SevenNet-l3i5 (machine-learned potential) run on Li2TaNbO6 [Fm-3m] (remark: without LO-TO splitting) finished: highest Γ-point phonon frequency = 948 1/cm